DFT results

low-density amorphous InGaZnO4 (5.53 g/cm³), O atom (neighbours Ga at 1.82 Å (which has 4 O), Ga at 1.86 Å (5 O), Zn at 2.07 Å (5 O)), undefected host, quenched structure no. 2, broadening width 1 eV, energies corrected to reproduce the experimental peak in ZnO
functional: r²SCAN with a full core hole
remark: not checked against measurements; a learned potential made the glass
X-ray absorption cross-section σ at O K-edge peak 1 of 2: 1.16 Mb
absolute height of the 2nd of 2 peaks in the oxygen K-edge absorption spectrum: 0.48 Mb

amorphous In-Ga-Zn oxide (In:Ga:Zn = 2:1:1), O atom (neighbours Ga at 1.87 Å (which has 5 O), In at 2.21 Å (6 O), In at 2.24 Å (6 O), Zn at 2.26 Å (4 O)), defect-free, quenched sample 3, 1 eV broadening, energy scale calibrated to ZnO's measured peak
functional: r²SCAN with a full core hole
remark: not checked against measurements; a learned potential made the glass
X-ray absorption cross-section σ at O K-edge peak 1 of 3: 1.32 Mb
absolute height of the 2nd of 3 peaks in the oxygen K-edge absorption spectrum: 0.64 Mb
O K-edge XANES intensity at the top of peak 3 of 3 (as a cross section): 0.47 Mb

amorphous mixed oxide of indium, gallium and zinc in the atomic proportions 10:1:1, O atom (neighbours In at 2.16 Å (which has 6 O), In at 2.19 Å (5 O), In at 2.21 Å (5 O), In at 2.41 Å (6 O); 1.77 Å from the defect) at an O vacancy (charge +2; the missing O was bonded to 3 In; nearest metals In at 1.7 Å, In at 2.3 Å, In at 2.4 Å, In at 3.1 Å and In at 3.3 Å), broadening = 1 eV, energy calibrated to expt. ZnO peak
functional: r²SCAN with half a core hole
remark: not checked against measurements; a learned potential made the glass; includes a lasting rearrangement of the glass
X-ray absorption cross-section σ at O K-edge peak 1 of 3: 1.31 Mb
absolute height of the 2nd of 3 peaks in the oxygen K-edge absorption spectrum: 0.81 Mb
O K-edge XANES intensity at the top of peak 3 of 3 (as a cross section): 0.80 Mb

amorphous oxide of In and Zn in the atomic ratio 1:3, O atom (neighbours Zn at 1.93 Å (which has 4 O), Zn at 1.98 Å (4 O), Zn at 2.00 Å (5 O), Zn at 2.18 Å (5 O)), undefected host, quenched structure no. 2, broadening width 1 eV, energies corrected to reproduce the experimental peak in ZnO
functional: r²SCAN with a full core hole
remark: not checked against measurements; a learned potential made the glass
X-ray absorption cross-section σ at O K-edge peak 1 of 2: 0.91 Mb
absolute height of the 2nd of 2 peaks in the oxygen K-edge absorption spectrum: 0.96 Mb

amorphous mixed oxide of indium, gallium and zinc in the atomic proportions 2:1:2, O atom (neighbours Ga at 1.81 Å (which has 4 O), In at 2.01 Å (4 O), Zn at 2.02 Å (4 O); 1.88 Å from the defect) at an O vacancy (charge +2; the missing O was bonded to 2 In, 1 Ga and 1 Zn; nearest metals Ga at 2.1 Å, Zn at 2.4 Å, In at 2.4 Å, In at 2.6 Å and Ga at 3.2 Å), broadening = 1 eV, energy calibrated to expt. ZnO peak
functional: r²SCAN with half a core hole
remark: not checked against measurements; a learned potential made the glass
X-ray absorption cross-section σ at O K-edge peak 1 of 4: 1.11 Mb
absolute height of the 2nd of 4 peaks in the oxygen K-edge absorption spectrum: 0.90 Mb
O K-edge XANES intensity at the top of peak 3 of 4 (as a cross section): 0.78 Mb
O K-edge XAS peak cross-section (peak 4 of 4): 0.59 Mb

amorphous mixed oxide of indium, gallium and zinc in the atomic proportions 4:1:1, O atom (neighbours Ga at 1.92 Å (which has 4 O), Ga at 1.96 Å (5 O), Zn at 1.99 Å (4 O), In at 2.27 Å (6 O)), undefected host, quenched structure no. 4, broadening width 1 eV, energies corrected to reproduce the experimental peak in ZnO
functional: r²SCAN with a full core hole
remark: not checked against measurements; a learned potential made the glass
X-ray absorption cross-section σ at O K-edge peak 1 of 2: 1.08 Mb
absolute height of the 2nd of 2 peaks in the oxygen K-edge absorption spectrum: 1.21 Mb

amorphous mixed oxide of indium, gallium and zinc in the atomic proportions 1:1:2, O atom (neighbours Ga at 1.80 Å (which has 4 O), Ga at 1.96 Å (6 O), In at 2.09 Å (5 O)), undefected host, quenched structure no. 2, broadening width 1 eV, energies corrected to reproduce the experimental peak in ZnO
functional: r²SCAN with a full core hole
remark: not checked against measurements; a learned potential made the glass
X-ray absorption cross-section σ at O K-edge peak 1 of 4: 1.00 Mb
absolute height of the 2nd of 4 peaks in the oxygen K-edge absorption spectrum: 0.73 Mb
O K-edge XANES intensity at the top of peak 3 of 4 (as a cross section): 0.74 Mb
O K-edge XAS peak cross-section (peak 4 of 4): 0.48 Mb

amorphous mixed oxide of indium, gallium and zinc in the atomic proportions 3:1:2, O atom (of a hydroxyl; neighbours Zn at 2.02 Å (which has 4 O), In at 2.13 Å (5 O), In at 2.38 Å (5 O); H at 0.970 Å; 0.97 Å from the defect) at interstitial H (charge +1; as a hydroxyl; nearest metals Zn at 2.5 Å, In at 2.5 Å, Zn at 2.7 Å, In at 2.8 Å and Ga at 3.5 Å), broadening = 1 eV, energy calibrated to expt. ZnO peak
functional: r²SCAN with a full core hole
remark: not checked against measurements; a learned potential made the glass; includes a lasting rearrangement of the glass
X-ray absorption cross-section σ at O K-edge peak 1 of 4: 1.79 Mb
absolute height of the 2nd of 4 peaks in the oxygen K-edge absorption spectrum: 0.59 Mb
O K-edge XANES intensity at the top of peak 3 of 4 (as a cross section): 0.64 Mb
O K-edge XAS peak cross-section (peak 4 of 4): 0.46 Mb

amorphous In2O3, O atom (of a hydroxyl; neighbours In at 2.27 Å (which has 6 O), In at 2.33 Å (6 O); H at 0.978 Å; 0.98 Å from the defect) at interstitial H (charge +1; as a hydroxyl; nearest metals In at 2.6 Å, In at 2.8 Å, In at 2.9 Å, In at 3.2 Å and In at 3.3 Å), broadening = 1 eV, energy calibrated to expt. ZnO peak
functional: r²SCAN with a full core hole
remark: not checked against measurements; a learned potential made the glass
X-ray absorption cross-section σ at O K-edge peak 1 of 2: 1.50 Mb
absolute height of the 2nd of 2 peaks in the oxygen K-edge absorption spectrum: 0.96 Mb

amorphous In-Ga-Zn oxide (In:Ga:Zn = 1:3:6), O atom (neighbours Ga at 1.85 Å (which has 3 O), Zn at 1.99 Å (4 O), In at 2.17 Å (5 O); 2.41 Å from the defect) at an O vacancy (charge 0; the missing O was bonded to 1 In, 2 Ga and 1 Zn; nearest metals Ga at 1.7 Å, Ga at 1.7 Å, Zn at 1.8 Å, In at 2.7 Å and Ga at 3.2 Å), 1 eV broadening, energy scale calibrated to ZnO's measured peak
functional: r²SCAN with a full core hole
remark: not checked against measurements; a learned potential made the glass
X-ray absorption cross-section σ at O K-edge peak 1 of 3: 0.81 Mb
absolute height of the 2nd of 3 peaks in the oxygen K-edge absorption spectrum: 0.99 Mb
O K-edge XANES intensity at the top of peak 3 of 3 (as a cross section): 0.52 Mb

amorphous mixed oxide of indium, gallium and zinc in the atomic proportions 4:2:3, O atom (neighbours Zn at 1.98 Å (which has 4 O), Zn at 2.00 Å (4 O), In at 2.13 Å (6 O), Zn at 2.16 Å (5 O)), undefected host, quenched structure no. 4, broadening width 1 eV, energies corrected to reproduce the experimental peak in ZnO
functional: r²SCAN with a full core hole
remark: not checked against measurements; a learned potential made the glass
X-ray absorption cross-section σ at O K-edge peak 1 of 3: 1.08 Mb
absolute height of the 2nd of 3 peaks in the oxygen K-edge absorption spectrum: 0.75 Mb
O K-edge XANES intensity at the top of peak 3 of 3 (as a cross section): 0.50 Mb

amorphous oxide of In and Ga in the atomic ratio 3:1, O atom (neighbours Ga at 1.82 Å (which has 4 O), Ga at 1.91 Å (5 O), In at 2.15 Å (6 O)), undefected host, quenched structure no. 4, broadening width 1 eV, energies corrected to reproduce the experimental peak in ZnO
functional: LAK with a full core hole on r²SCAN geometries
remark: not checked against measurements; a learned potential made the glass
X-ray absorption cross-section σ at O K-edge peak 1 of 2: 1.11 Mb
absolute height of the 2nd of 2 peaks in the oxygen K-edge absorption spectrum: 0.89 Mb

amorphous mixed oxide of indium, gallium and zinc in the atomic proportions 5:1:6, O atom (neighbours Zn at 1.90 Å (which has 4 O), In at 2.04 Å (6 O), Zn at 2.12 Å (4 O), In at 2.24 Å (6 O)), undefected host, quenched structure no. 4, broadening width 1 eV, energies corrected to reproduce the experimental peak in ZnO
functional: LAK with a full core hole on r²SCAN geometries
remark: not checked against measurements; a learned potential made the glass
X-ray absorption cross-section σ at O K-edge peak 1 of 3: 0.92 Mb
absolute height of the 2nd of 3 peaks in the oxygen K-edge absorption spectrum: 0.77 Mb
O K-edge XANES intensity at the top of peak 3 of 3 (as a cross section): 0.38 Mb

amorphous oxide of In and Ga in the atomic ratio 1:1, O atom (neighbours Ga at 1.87 Å (which has 4 O), Ga at 1.88 Å (4 O), Ga at 1.91 Å (3 O); 3.16 Å from the defect) at an O vacancy (charge 0; the missing O was bonded to 2 In and 1 Ga; nearest metals Ga at 1.5 Å, In at 1.7 Å, In at 2.7 Å, Ga at 3.1 Å and Ga at 3.2 Å), broadening = 1 eV, energy calibrated to expt. ZnO peak
functional: r²SCAN with half a core hole
remark: not checked against measurements; a learned potential made the glass
X-ray absorption cross-section σ at O K-edge peak 1 of 3: 1.22 Mb
absolute height of the 2nd of 3 peaks in the oxygen K-edge absorption spectrum: 1.02 Mb
O K-edge XANES intensity at the top of peak 3 of 3 (as a cross section): 0.49 Mb